Computed values

According to HSE06 on r2SCAN+rVV10 geometries, polar orthorhombic (Pca21) HfO2 with Zr on 50% of the cation sites (stress-free, one quasi-random Hf16Zr16O64 cell, lowest unconstrained path found for polarization reversal in 32 formula units) (remark: not checked against measurements) has an energy barrier to polarisation reversal, ΔEb of 68.1 meV per formula unit.
According to r2SCAN+rVV10, wurtzite GaN with Zn on 4.17% of the cation sites and Ta on 2.08% of the cation sites (stress-free, one quasi-random Ga45Zn2TaN48 cell) has an effective number of nearest neighbors of Ga of 4.0, a mean bond length around Ga of 1.944 Å, an effective number of nearest neighbors of Zn of 4.0, a mean bond length around Zn of 2.019 Å, an effective number of nearest neighbors of Ta of 4.0 and a mean bond length around Ta of 1.946 Å.
At the DFT-HSE06 level, substitutional strontium (SrGe) in Ge (remark: an unsure finite-size correction; not converged with the cell's size; a charge may not be stable; unreliable, as a larger cell changes the relaxation energy greatly; this method missed its lab check on levels) shows a mean phonon energy Eph for capture of an electron by the -1 charge state of 15 meV.
According to RPBE ΔSCF on r2SCAN+rVV10 geometries, a C atom (in C3H5O; bonded to 3 H and C) of reacted EtCOOH (split into C3H5O (on Ni and Si) and OH (on Si)) on clean (010)-oriented NiSi surface (Pnma convention, b shorter than a and c) (surface concentration Γ = 0.89 nm⁻²) (remark: not checked against measurements; the thin slab distorts; the surface is metastable, as it has a lower form; other products may be lower) has a shift in carbon 1s binding energy from that of C bonded to 3 H and C in propionic acid vapor, once the pre-adsorption surface work function is added of -1.88 eV.
According to ωB97M-V//PBE0-D3(BJ), the gas-phase reaction Ni(EtCp)2 → Ni(EtCp)(CH3) + cyclo[C(CH2)CHCHCHCH] (remark: this method missed its lab check on main-group barriers; a bond opens before this saddle, over an unknown barrier) has an enthalpy of activation at 298 K for a single step of 283.4 kJ mol⁻¹.
According to r2SCAN with HSE06 band edges, arsenic incorporated on the tantalum sublattice (AsTa) in ferroelectric LiTaO3 (remark: such peaks were too low in GaN) has a PL peak position for radiative hole capture by the -2 charge state of 2.32 eV.
According to transition-state theory on rev-vdW-DF2//r2SCAN+rVV10, the ligand transfer F* + GaCl3 → Cl* + GaFCl2, which hands Cl to a top Zr atom (originally bonded to 5 F and 3 O) on fluorinated monoclinic ZrO2(-111) surface at a F coverage of 18.0 nm⁻² (1.33 nm² surface cell) (remark: r2SCAN+rVV10 missed its lab check on barriers; a higher saddle may lie on the way; a lower path may exist; other bonds change too; the barrier may be largely the molecule's release from another site; the products lie above the transition state; the starting site has a lower form; the surface is metastable, as it has a lower form) has a base-10 logarithm of the forward rate per unoccupied site in s⁻¹, from the gas at 1 Torr, 150 °C of -0.8, a base-10 logarithm of the forward rate per unoccupied site in s⁻¹, from the gas at 1 Torr, 250 °C of -0.5, a base-10 logarithm of the forward rate per unoccupied site in s⁻¹, from the gas at 1 Torr, 350 °C of -0.3, a log10 of the surface reaction rate constant in s⁻¹ at 150 °C, from the adsorbed state of 3.8, a log10 of the surface reaction rate constant in s⁻¹ at 250 °C, from the adsorbed state of 5.5 and a log10 of the surface reaction rate constant in s⁻¹ at 350 °C, from the adsorbed state of 6.6.
At the RPBE level, a lone Mo adatom on the Sb-alloyed Cu(111) surface, with Sb in 25% of top-layer sites (remark: not checked against measurements; functionals disagree on its spin; the added element's arrangement is assumed) shows a ΔE_hop, easy direction of 0.229 eV.
At the r2SCAN+rVV10 level, a shorted capacitor of tetragonal (P4mm) PbTiO3 (001) between SrO-ended SrVO3(001) electrodes (17 cation planes thick, ending in TiO2, cubic perovskite SrVO3 strained to fit the film, abrupt single-domain model, at the interface that the polarization points toward) (remark: not checked against measurements) shows an area-normalised count of contacts from film titanium to electrode oxygen of 6.6 per nm², a minimum Ti(film)–O(electrode) interatomic distance d_min of 1.84 Å, an average Ti–O contact length (Ti in the film, O in the electrode) of 1.84 Å, an area-normalised count of contacts from film oxygen to electrode strontium of 26.6 per nm², a minimum O(film)–Sr(electrode) interatomic distance d_min of 2.86 Å and an average O–Sr contact length (O in the film, Sr in the electrode) of 2.86 Å.
At the r2SCAN+rVV10 level, F2 adsorbed on fluorinated wurtzite ZnO(10-10), with 11.9 F per nm² (coverage 0.75 per nm², intact) (remark: not checked against measurements; the surface is metastable, as it has a lower form; at best metastable, as a reacted form is lower in r2SCAN+rVV10) shows an adsorption energy, negative when adsorption is favourable of -0.29 eV.
According to RPBE + defect scattering theory, oxygen at an interstitial site (O_{i}) in NbSi2 (space group P6222) (remark: not checked against measurements) has an isotropic average of the dilute-limit defect resistivity per at.% of 38.2 μΩ cm per at.%.
According to optB88-vdW//rev-vdW-DF2, the reaction SiFI2* → SiI2* + F* on Si-terminated CoSi2(111) (remark: not checked against measurements) has a reaction energy with each species adsorbed separately of 0.18 eV.
At the transition-state theory on HSE06-D3(BJ)//r2SCAN+rVV10 level, the reaction OH* + EtOH → OEt* + H2O (EtOH = ethanol) on W native oxide, modeled as a-WO3 with 4.1 OH/nm² (1.46 nm² supercell, gas pressure 10 Pa) (remark: r2SCAN+rVV10 missed its lab check on sticking probabilities; one patch of a glass that a learned potential made) shows a log10(r_net / s⁻¹) per site at 150 °C, competing reactions neglected of -7.0, a log10(r_net / s⁻¹) per site at 250 °C, competing reactions neglected of -5.8, a log10(r_net / s⁻¹) per site at 350 °C, competing reactions neglected of -4.9 and a log10(r_net / s⁻¹) per site at 450 °C, competing reactions neglected of -4.3.
At the r2SCAN+rVV10 level, the reaction Si-N + NH3 → Si-NH2 + H-N of one molecule with one Si-N bond in silicon-rich hydrogenated amorphous silicon nitride (SiN:H) with 13% H (modelled as Si52N56H16) (at one 1.75 Å bond picked for a low transition state, with the attacked Si bonded to 3 N and 1 Si, and the leaving N to 1 H and 2 Si at angles of 109° and 123° to the bond, at the transition state) (remark: the glass is a bond-switching model; the attacked bond doesn't fully break) shows an imaginary frequency (rest of the glass fixed) of 1256 cm-1, an interatomic distance from the attacked Si center to the leaving-group N of 2.03 Å, a Si···N separation of the attacked centre and the guest molecule's N of 1.86 Å, a distance of the transferred hydrogen atom from the molecule's nitrogen atom of 1.36 Å and a distance between the leaving N and the transferred H of 1.24 Å.
At the RPBE//r2SCAN+rVV10 level, the etch step *PtF3 + *F → PtF4(g) (the Pt is an adatom, and takes F from the terrace) on Pt(111) with 3.7 F per nm² on its terrace (1.07 nm² cell) (remark: not checked against measurements; its electronic state is in doubt) shows an E_act of 0.63 eV and a reverse barrier from the adsorbed products of 0.63 eV.
According to DFT-r2SCAN, an In atom (with a share of the trapped electrons; neighbours O at 2.16, 2.16, 2.16 and 2.25 Å; nearest metal Zn at 2.87 Å; 1.77 Å from the defect) at an O vacancy (charge 0; the missing O was bonded to 2 In and 2 Zn; nearest metals Zn at 1.7 Å, In at 1.8 Å, In at 2.1 Å, Zn at 2.9 Å and Zn at 3.5 Å) in amorphous In-Zn-O with In:Zn = 1:2 (remark: not checked against measurements; a learned potential made the glass; it may ionize in a larger cell; with the core hole its sign may differ) has a ΔEB(In 1s, initial state) with respect to the pristine-film In average of 0.04 eV and an In 1s binding energy shift in the initial-state approximation, relative to the same atom without the defect of 0.34 eV.
According to DFT-PBEsol, the band of the bend of OH bonded to Si (mixed with the Si-O stretch of OH bonded to Si; one mode per cell) at the reacting site before the step O-SiH3* + H2O → O-SiH2(OH)* + H2 (earlier: SiH3(NiPr2) binds at O-H and loses NiPr2 as HNiPr2) on α-cristobalite SiO2(101) with a single-silanol density of 4.9 nm⁻² (cell area 1.6 nm²) (remark: such values missed their lab check in r2SCAN+rVV10) has a harmonic frequency of 869 cm-1.
According to ωB97M-V//ωB97X-D3(BJ), the gas-phase dissociative ionization e⁻ + InMe(dmae) → In(dmae)⁺ + CH3 + 2 e⁻ (dmae: 2-dimethylaminoethoxo) (remark: not checked against measurements) has a 0 K thermochemical threshold energy of 8.41 eV.
At the DFT-HSE06 level, H_i near the interface of Al0.25Ga0.75N grown pseudomorphically on GaN(0001) (0.1 Å into the Al0.25Ga0.75N from interface 2, the N face, (000-1), of GaN against Al0.25Ga0.75N, bonded to 1 Ga + 1 N at charge +1, bonded to 1 Al + 2 Ga at charge -1) (remark: one site in one model) shows a total spin magnetization in charge state -1 of 0.00 μ_B, a d(H–Al), shortest bond of the H atom, q = -1 of 1.764 Å and a net atomic charge on the H atom from IAO population analysis, charge state -1 of -0.27 e.
At the DFT-HSE06 level, Mg on In's site near the interface of amorphous HfO2 on amorphous In2O3 (3.0 Å into the amorphous In2O3 from interface 1) (remark: one site in one model; shallow levels aren't counted; includes a wider rearrangement of the stack) shows a lowest-formation-energy charge state with the Fermi level at the valence band edge of amorphous In2O3 of 1 e and a stable charge state at the CBM of amorphous In2O3 of -1 e.
According to transition-state theory on r2SCAN+rVV10, the reaction MoCl5 → MoCl4* + Cl* at a full inhibitor layer of 3-hexyne (bound by hexyne → C6H9* + ½ H2; 3.3 per nm²), less one molecule per cell, on bare Mo(110) (1.54 nm² cell, gas at 10 Pa) (remark: not checked against measurements; an unconfirmed saddle; with estimated vibrations) has an Arrhenius activation energy at 400 °C, relative to the adsorbed state of 0.49 eV, a lg(A/s⁻¹) for the forward reaction of the adsorbed reactant, T = 400 °C of 13.2, a log10(k/s⁻¹) from the adsorbed state at 400 °C of 9.6 and a log10 of the forward rate per site in s⁻¹ at 400 °C, ignoring the reverse reaction of 4.1.
At the r2SCAN-D4//ωB97X-D3(BJ) (ωB97X-V for some structures) level, the reactant complex of the gas-phase reaction Ru(cymene) + Si(OH)4 → RuH(OSi(OH)3)(cymene) (triplet; second reactant: a molecular model of a silanol, in a model with no Si-H; surface modeled: silica; cymene: p-cymene) (remark: not checked against measurements) shows a H_rel (298 K, separated reactants as zero) of -86.3 kJ mol⁻¹.
According to transition-state theory with Eckart tunneling on CCSD(T)//ωB97X-D3(BJ), gas-phase silyl group transfer between TiBr4 and Si2H6 producing Ti(SiH3)Br3 and SiH3Br (remark: not checked against measurements; its basis overbinds saddles with such heavy atoms, so the barrier is probably too low) has a log10(k∞/cm³ molecule⁻¹ s⁻¹) at 100 °C of -38.4, a log10(k∞/cm³ molecule⁻¹ s⁻¹) at 200 °C of -33.3, a log10(k∞/cm³ molecule⁻¹ s⁻¹) at 300 °C of -29.9 and a log10(k∞/cm³ molecule⁻¹ s⁻¹) at 400 °C of -27.5.
According to rev-vdW-DF2, the dissociation of adsorbed SiCl3 into adsorbed SiCl2 and Cl on W(110) has a d(Si–Cl) at the transition state for the bond being cleaved of 2.35 Å, an absolute value of the transition-state imaginary frequency, frozen slab of 54 cm-1, a total net Bader charge of the adsorbed species in the TS geometry of -0.65 e and a ZPE correction to Ea,fwd of -0.01 eV.
At the RPBE ΔSCF on r2SCAN+rVV10 geometries level, an N atom (bonded to 2 C and Hf; N-C 1.45 Å, N-Hf 2.09 Å) of intact adsorbed HfCp(NMe2)3 on O-covered Ir(111) (0.25 ML, fcc sites, 2×2) (surface concentration Γ = 0.98 nm⁻²) (remark: not checked against measurements; the hole is probably overscreened in this small cell; a charge-transfer final state, so the main line may lie higher) shows a N 1s core-electron binding energy shift (ΔCEBE) from N attached to 2 C and one Hf in gaseous CpHf[N(CH3)2]3, with the surface's pre-adsorption work function φ added of 0.19 eV.
At the a collision-limit estimate on r2SCAN-D4//PBE0-D3(BJ) with Lindemann falloff level, the gas-phase reaction Rh(EtCp)(chd) → Rh(cyclo[CH2CHCHCHCHCH])(EtCp) + H (chd: 1,3-cyclohexadiene) (remark: not checked against measurements) shows a lg(k_upper / s⁻¹) at 300 °C, 100 Pa of N2 of -12.6.
According to ωB97X-D3(BJ), the entrance-channel complex of the gas-phase WO2Cl2 + N2H4 → WO(NH2NH)(OH)Cl2 addition (S = 0) has a H-N internuclear distance for the bond broken in going from reactants to products of 1.02 Å, a H-N MBO (bond broken on reaction) of 0.98, a W-N bond distance (bond that forms during the reaction) of 2.25 Å, a W-N MBO (bond formed on reaction) of 0.53, a H-O bond distance (bond that forms during the reaction) of 2.49 Å and a H-O MBO (bond formed on reaction) of 0.00.
According to ωB97M-V//r2SCAN+rVV10, the reaction O-H* + MoO2Cl2 → O-MoO2Cl* + HCl at a full inhibitor layer of trichloro(propyl)silane (bound by Si(nPr)Cl3 + H* → SiC3H7Cl2* + HCl; 2.7 per nm²) on amorphous Al2O3 surface bearing 7.2 OH groups per nm² (1.11 nm² supercell) (remark: not checked against measurements; from a constrained structure, not a true saddle; one patch of a glass that a learned potential made; the slab has a lower form) has a transition-state energy referenced to the reactants at infinite separation of 0.23 eV and an Ea from the adsorbed state of 0.98 eV.
According to one-shot HSE06 on r2SCAN+rVV10 orbitals and geometries, a free-standing Hf0.5Zr0.5O2 slab (parent phase: polar orthorhombic Pca21, orientation: (111), cation layers: 8) (P ∥ c, alternating Hf/Zr planes, 4 H2O(ads)/45 Å² on each face) (remark: not checked against measurements; some molecules are loosely bound and turn easily; sensitive to the arrangement of H; the k-mesh can miss a band edge) has a depth of the bulk conduction band minimum below the vacuum level of the positive polar face of -0.48 eV and an Eea relative to the bulk conduction-band edge (negatively polarised face) of 3.85 eV.
According to ωB97M-V/SMD//B3LYP-D4, H2F3⁻-induced splitting of Si(OSiH3)2F-OSiH3 (SiO2 model cluster) at its Si–O bond under aqueous conditions (3 additional explicit H₂O, etchant at 1 mol L⁻¹, alternative pathway (associative) rather than the lowest found) (remark: this method missed its lab check) has a Gibbs free energy barrier at 25 °C (largest rise from the reactants or any preceding minimum) of 48.3 kJ mol⁻¹.
According to RPBE//rev-vdW-DF2, Mo(N(CH3)2)3 adsorbed on Mo/N-terminated β-Mo2N(001) (remark: the same calculation in rev-vdW-DF2 missed its lab check) has an E_f (vs. Mo(s), CH4(g), NH3(g), H2(g)) of 6.54 eV.
At the r2SCAN+rVV10//rev-vdW-DF2 level, CCHCHC(CC)CC(ads) → CCHCHCCC(ads) + C2(ads) on Ru(10-11) (remark: the same calculation in rev-vdW-DF2 missed its lab check; the barrier may be far too high, as the path may not begin at the reactant's lowest pose) shows an activation energy (Ea) relative to the adsorbed reactant state of 1.19 eV.